Hg2Pb4S3Se3 (C2/m, No. 12) by MACE-MPA-0 (machine-learned potential) => ΔEf -0.36 eV/atom